Compound	Symmetry	Case	Theory	Remark	Result
LaPtGe2	#11	-	HSE06	-	density of states within about 0.4 eV of the Fermi energy 0.288 states/eV per atom
Fe4PtPd3	Cmmm	-	BEEF-vdW	-	density of states within about 0.4 eV of the Fermi energy 0.723 states/eV per atom; spin polarization near the Fermi level -56.77 %; largest atomic spin magnetic moment 2.896 μB
ScNi4Au	#216	-	v2-sregTM	-	density of states within about 0.4 eV of the Fermi energy 1.051 states/eV per atom
Ru2Al3	#139	substitutional As impurity at the Al site (next to 6 Al and 8 Ru), 16.7% As substitution	r²SCAN+SOC	doubtful: the average over energy may be far from the value at the Fermi level itself, and can even change the other way	density of states within about 0.4 eV of the Fermi energy 0.299 states/eV per atom
SnGe11	#25	neutral Ge interstitial, supercell of 24 atoms	r²SCAN	-	density of states within about 0.4 eV of the Fermi energy 0.256 states/eV per atom
PdTe2	#164	substitutional Cd impurity at the Pd site, 16.7% Cd substitution	MS-B86bl	-	density of states within about 0.4 eV of the Fermi energy 0.479 states/eV per atom
Hf4MoWSi4	#83	-	OFR2	-	density of states within about 0.4 eV of the Fermi energy 0.340 states/eV per atom
SnGe3	#12	neutral Sn-on-Ge antisite (site 6 of 6), supercell of 32 atoms	GGA-PBEsol	doubtful: it relaxed to a cell whose proportions differ from the given one's by over 8%	density of states within about 0.4 eV of the Fermi energy 0.091 states/eV per atom
hexagonal Ti3Sn	-	substitutional Ni impurity at the Sn site, substituted fraction x = 1/6	LDA	-	density of states within about 0.4 eV of the Fermi energy 1.207 states/eV per atom
YNi2Al3	#191	neutral missing Y atom (18-fold site), supercell of 36 atoms	mBEEF	-	density of states within about 0.4 eV of the Fermi energy 0.444 states/eV per atom
CoNiCu3Al5	#99	substitutional Zn impurity at the Al site (site 5 of 5), substituted fraction x = 1/20	r²SCAN	-	density of states within about 0.4 eV of the Fermi energy 0.212 states/eV per atom; spin polarization near the Fermi level 8.04 %; net spin magnetic moment per cell 2.406 μB; largest atomic spin magnetic moment 0.829 μB
TiSi2	#153	-	optB88-vdW	-	density of states within about 0.4 eV of the Fermi energy 0.429 states/eV per atom
ScFeAl2	#123	neutral missing Al atom, supercell of 32 atoms	HSE06	-	density of states within about 0.4 eV of the Fermi energy 0.369 states/eV per atom; spin polarization near the Fermi level 16.30 %; net spin magnetic moment per cell 23.12 μB; largest atomic spin magnetic moment 2.580 μB
TiAl3	#139	substitutional Mg impurity at the Ti site (site 1 of 2), 12.5% Mg substitution	HISS	-	density of states within about 0.4 eV of the Fermi energy 0.271 states/eV per atom
Sr6PtNi	#163	-	r²SCAN+rVV10	-	density of states within about 0.4 eV of the Fermi energy 0.629 states/eV per atom
MoP2	Cmc21	Al substituting for Mo, 1 in 12	GGA-PBEsol	-	density of states within about 0.4 eV of the Fermi energy 0.225 states/eV per atom
Nb3Te4	#176	substitutional S impurity at the Te site (6-fold site), substituted fraction x = 1/16	r²SCAN	-	density of states within about 0.4 eV of the Fermi energy 0.397 states/eV per atom
Hf2ZrSeTe5	#156	substitutional Bi impurity at the Hf site (next to 6 Te), substituted fraction x = 1/8	SOGGA	-	density of states within about 0.4 eV of the Fermi energy 0.291 states/eV per atom
ZrTiTe4	#10	substitutional Ni impurity at the Ti site, substituted fraction x = 1/4	r²SCAN	-	density of states within about 0.4 eV of the Fermi energy 0.451 states/eV per atom
Ba2CaBiO6	#148	-	OFR2	-	density of states within about 0.4 eV of the Fermi energy 0.845 states/eV per atom
Ti2TlC	#194	substitutional N impurity at the C site, substituted fraction x = 1/8	SG4	-	density of states within about 0.4 eV of the Fermi energy 0.364 states/eV per atom
Sr2AuZn4Sn3	#21	-	GGA-PBEsol	-	density of states within about 0.4 eV of the Fermi energy 0.316 states/eV per atom
Zr10Ga3Sb3	#189	-	r²SCAN	-	density of states within about 0.4 eV of the Fermi energy 0.557 states/eV per atom
Ca5Ir3O12	P-62m	-	GGA-PBEsol	-	density of states within about 0.4 eV of the Fermi energy 0.531 states/eV per atom